Computed values

Within PBEsol, a neutral Ti vacancy in Ti2VAu (space group P42/mmc) (32-atom cell, from the pure elements) is found to have a formation energy E_f of 2.6 eV.
Within r2SCAN+rVV10, the neutral carbon interstitial (Cᵢ) in Ta₄Cr₉ (space group R-3m) (52-atom cell, Cr-rich) is found to have a formation energy E_f of 0.2 eV.
The (100) surface of CoVO4 (space group C2/m) (16.6 Å film) was studied in r2SCAN+rVV10, where its electron affinity (EA) equals 7.3 eV.
Within PBEsol, the (010) surface of Ti4Mo3 (space group Cm) (7.9 Å film) is found to have an electron work function of 3.6 eV.
ordered GeS₀.₅Te₀.₅ (110) (space group P2₁/m) (16.4 Å film) was studied in HSE06, where its calculated electronic band gap equals 1.0 eV.
Within r2SCAN+D3(BJ)-ATM, Nb4Ru5Zn (space group P4/mmm) is found to have a formation enthalpy of -0.3 eV/atom.
Within HISS, Zr7P4 (space group P-1) is found to have a D(E) averaged from about 0.4 eV below to about 0.4 eV above E_F of 0.436 states/eV per atom.
Ti₄MnCo₅ (space group P4/mmm) was studied in SevenNet-0 (machine-learned potential), where its C44 equals 47.02 GPa, its Poisson's ratio ν_H in the Hill approximation equals 0.398, its polycrystalline longitudinal elastic wave velocity v_l equals 4.937 km/s, its shear sound speed (polycrystalline) equals 2.032 km/s and its θ_D from elastic constants equals 292.1 K.
The (001) surface of Mn2Fe (space group C2/c) (5.9 Å film) was studied in r²SCAN (remark: doubtful), where its electron work function equals 5.1 eV.
La₃Pt₄ (space group R-3) was studied in LDA, where its D(E) averaged from about 0.4 eV below to about 0.4 eV above E_F equals 0.501 states/eV per atom.
Zirconium replacing calcium (Zr_{Ca}) in CaCu₂O₃ (space group Pmmn) (1 in 8) was studied in r2SCAN+rVV10+SOC, where its D(E) averaged from about 0.4 eV below to about 0.4 eV above E_F equals 0.302 states/eV per atom.
BaSrSi (100) (space group Pnma) (12.6 Å film) was studied in LDA (remark: doubtful: it includes the strain energy of another functional's geometry), where its surface energy σ equals 0.8 J m-2.
Co₃Ni₈ (100) (space group C2/m) (7.5 Å film) was studied in PBEsol, where its D(E) averaged from about 0.2 eV below to about 0.2 eV above E_F equals 1.324 states/eV per atom, its spin polarization P close to the Fermi level equals -74.68 % and its maximum spin magnetic moment on a single atom equals 1.875 μB.
Zirconium replacing titanium (Zr_{Ti}) (next to 2 Al, 12 Co and 2 Ti) in Ti₂TaCo₈Al (space group Pmm2) (1 in 4) was studied in PBEsol, where its ΔE_sub equals -0.1 eV.
ordered SrS₀.₈Se₀.₂ (100) (space group C2/m) (12.3 Å film) was studied in r2SCAN+D3(BJ)-ATM, where its electron affinity (EA) equals 2.3 eV.
Within r²SCAN, Cu substituting for Mg in RbMgCl3 (space group Pm-3m) (1 in 7) is found to have a total spin moment m_s of the cell of 1 μB and a maximum spin magnetic moment on a single atom of 0.592 μB.